First-principles data

We ran ωB97M-V/SMD//B3LYP-D4 on the second transition state in the aqueous cleavage of the Zr-N bond of Zr(OH)3-NH2 (a cluster model of the oxidised surface of a nitride of Zr) by HF with H3O⁺ (3 further explicit waters, etchant at 1 mol/L, its parts already together, a path on which the metal first binds the new group; at this point: Zr-N breaks) and found that its Wiberg bond index of the Zr–N bond to the leaving group is 0.11, its charge of the central Zr in Knizia's intrinsic atomic orbital scheme is 1.78 e and its partial charge on the leaving nitrogen from intrinsic atomic orbital analysis is -0.85 e.
When the transition state in the aqueous cleavage of the Zr-N bond of ZrF3-NHZr(OH)3 (a cluster model of the oxidised surface of a nitride of Zr) by water (3 further explicit waters, in pure water, hydrolysis; at this point: Zr-N breaks) is calculated with ωB97M-V/SMD//B3LYP-D4, the Wiberg bond index of the Zr–N bond to the leaving group is 0.04, the charge of the central Zr in Knizia's intrinsic atomic orbital scheme is 1.91 e and the partial charge on the leaving nitrogen from intrinsic atomic orbital analysis is -0.98 e.